According to MS-B86bl, Hg3MgSeSTe2 [No. 8] has an energy of formation of -0.43 eV per atom.